{"formula": "monoclinic HfO₂", "sg": "P2₁/c", "case": "Sn-on-Hf substitution paired with a Ba-on-Hf substitution", "xc": "r2SCAN", "binding energy (Ba(Hf)⁻¹ + Sn(Hf)⁰ → (Ba(Hf)–Sn(Hf))⁻¹, positive means attraction) [eV]": 0.53, "binding energy (Ba(Hf)⁻² + Sn(Hf)⁰ → (Ba(Hf)–Sn(Hf))⁻², positive means attraction) [eV]": 0.32}